Computed values

1. SiGe (F-43m) at a substitutional Sb doping level of 8.7×10²⁰ cm⁻³ (Si-site dopant fraction x = 3.7%), ordered alloy, periodic array of neutral dopants, at the undoped r2SCAN lattice, no spin-orbit coupling: DFT-r2SCAN (remark: not checked against measurements) host-core-aligned shift of the valence band maximum (VBM) with doping -0.047 eV, spectral weight retained by the valence band edge 99 %, Sb contribution to the valence band maximum 3.5 %, change in CBM energy due to doping, with the host atom cores as reference -0.061 eV, spectral weight retained by the conduction band edge 99 %, atom-projected weight of Sb at the conduction band edge EC 4.3 %
2. InP (F-43m) at a substitutional O doping level of 7.3×10²⁰ cm⁻³ (P-site dopant fraction x = 3.7%), periodic array of neutral dopants, at the undoped r2SCAN+rVV10 lattice, no spin-orbit coupling: HSE06 on r2SCAN geometries (remark: not checked against measurements; its carriers are neither clearly free nor bound) host-core-aligned shift of the valence band maximum (VBM) with doping -0.061 eV, spectral weight retained by the valence band edge 93 %, O contribution to the valence band maximum 0.7 %
3. aluminum-doped silicon (Fd-3m) with a substitutional dopant concentration of 2.3×10²⁰ cm⁻³ (0.463 at.%), periodic array of neutral dopants, at the undoped r2SCAN lattice, no spin-orbit coupling: LAK on r2SCAN geometries (remark: not checked against measurements) host-core-aligned shift of the valence band maximum (VBM) with doping 0.056 eV, spectral weight retained by the valence band edge 94 %, Al contribution to the valence band maximum 1.8 %, change in CBM energy due to doping, with the host atom cores as reference 0.017 eV, spectral weight retained by the conduction band edge 99 %, atom-projected weight of Al at the conduction band edge EC 0.3 %
4. SiGe (F-43m) at a substitutional Pb doping level of 7.3×10²⁰ cm⁻³ (Si-site dopant fraction x = 3.12%), ordered alloy, periodic array of neutral dopants, at the undoped r2SCAN lattice, no spin-orbit coupling: HSE06 on r2SCAN geometries (remark: not checked against measurements) host-core-aligned shift of the valence band maximum (VBM) with doping 0.062 eV, spectral weight retained by the valence band edge 95 %, Pb contribution to the valence band maximum 3.9 %, change in CBM energy due to doping, with the host atom cores as reference -0.007 eV, spectral weight retained by the conduction band edge 95 %, atom-projected weight of Pb at the conduction band edge EC 2.1 %
5. Si3Ge (P-4m2) with Sb on 6.25% of the Ge sites (7.5×10²⁰ cm⁻³), ordered alloy, periodic array of neutral dopants, at the undoped r2SCAN lattice, no spin-orbit coupling: DFT-r2SCAN (remark: not checked against measurements) host-core-aligned shift of the valence band maximum (VBM) with doping -0.044 eV, spectral weight retained by the valence band edge 100 %, Sb contribution to the valence band maximum 2.7 %, change in CBM energy due to doping, with the host atom cores as reference -0.110 eV, spectral weight retained by the conduction band edge 96 %, atom-projected weight of Sb at the conduction band edge EC 6.0 %
6. monoclinic Ga2O3 (β phase, C2/m) with a substitutional Hf density of 6.3×10²⁰/cm³ (1.67% of the Ga lattice sites), periodic array of neutral dopants, site beside 6 O, at the undoped r2SCAN lattice, no spin-orbit coupling: DFT-r2SCAN (remark: not checked against measurements) host-core-aligned shift of the valence band maximum (VBM) with doping -0.026 eV, spectral weight retained by the valence band edge 97 %, Hf contribution to the valence band maximum 0.0 %, change in CBM energy due to doping, with the host atom cores as reference 0.017 eV, spectral weight retained by the conduction band edge 99 %, atom-projected weight of Hf at the conduction band edge EC 0.5 %
7. P-doped 4H-SiC (P6₃mc, 1.0×10²¹ cm⁻³, 2.08% of C sites substituted), periodic array of neutral dopants, site beside 4 Si (hexagonal), at the undoped r2SCAN lattice, site symmetry 3m, no spin-orbit coupling: DFT-r2SCAN (remark: not checked against measurements; another form is close in energy, and other methods may prefer it) host-core-aligned shift of the valence band maximum (VBM) with doping -0.010 eV, spectral weight retained by the valence band edge 99 %, P contribution to the valence band maximum 2.6 %, change in CBM energy due to doping, with the host atom cores as reference -0.097 eV, spectral weight retained by the conduction band edge 99 %, atom-projected weight of P at the conduction band edge EC 2.3 %
8. phosphorus-doped germanium (Fd-3m) with a substitutional dopant concentration of 8.1×10²⁰ cm⁻³ (1.85 at.%), periodic array of neutral dopants, at the undoped r2SCAN lattice, no spin-orbit coupling, conduction band edge taken at L: LAK on r2SCAN geometries (remark: not checked against measurements) host-core-aligned shift of the valence band maximum (VBM) with doping -0.070 eV, spectral weight retained by the valence band edge 98 %, P contribution to the valence band maximum 1.2 %, change in CBM energy due to doping, with the host atom cores as reference -0.149 eV, spectral weight retained by the conduction band edge 88 %, atom-projected weight of P at the conduction band edge EC 6.5 %
9. bismuth-doped germanium (Fd-3m) with a substitutional dopant concentration of 2.0×10²⁰ cm⁻³ (0.463 at.%), periodic array of neutral dopants, at the undoped r2SCAN lattice, no spin-orbit coupling, conduction band edge taken at L: LAK on r2SCAN geometries (remark: not checked against measurements) host-core-aligned shift of the valence band maximum (VBM) with doping -0.012 eV, spectral weight retained by the valence band edge 100 %, Bi contribution to the valence band maximum 0.6 %, change in CBM energy due to doping, with the host atom cores as reference -0.035 eV, spectral weight retained by the conduction band edge 97 %, atom-projected weight of Bi at the conduction band edge EC 1.4 %
10. Si3Ge (P-4m2) with Bi on 2.08% of the Ge sites (2.5×10²⁰ cm⁻³), ordered alloy, periodic array of neutral dopants, at the undoped r2SCAN lattice, no spin-orbit coupling: LAK on r2SCAN geometries (remark: not checked against measurements) host-core-aligned shift of the valence band maximum (VBM) with doping -0.008 eV, spectral weight retained by the valence band edge 100 %, Bi contribution to the valence band maximum 0.8 %, change in CBM energy due to doping, with the host atom cores as reference -0.104 eV, spectral weight retained by the conduction band edge 89 %, atom-projected weight of Bi at the conduction band edge EC 6.1 %
11. germanium-doped silicon (Fd-3m) with a substitutional dopant concentration of 2.3×10²⁰ cm⁻³ (0.463 at.%), periodic array of neutral dopants, at the undoped r2SCAN lattice, no spin-orbit coupling: TASK on r2SCAN geometries (remark: not checked against measurements; the relaxation didn't fully converge) host-core-aligned shift of the valence band maximum (VBM) with doping 0.003 eV, spectral weight retained by the valence band edge 100 %, Ge contribution to the valence band maximum 0.8 %, change in CBM energy due to doping, with the host atom cores as reference 0.001 eV, spectral weight retained by the conduction band edge 100 %, atom-projected weight of Ge at the conduction band edge EC 0.5 %
12. O-doped GaN (P63mc, 6.25% of N sites substituted, 2.7×10²¹ cm⁻³), periodic array of neutral dopants, at the undoped r2SCAN lattice, no spin-orbit coupling: DFT-r2SCAN (remark: not checked against measurements) host-core-aligned shift of the valence band maximum (VBM) with doping -0.097 eV, spectral weight retained by the valence band edge 90 %, O contribution to the valence band maximum 0.7 %, change in CBM energy due to doping, with the host atom cores as reference -0.423 eV, spectral weight retained by the conduction band edge 91 %, atom-projected weight of O at the conduction band edge EC 5.7 %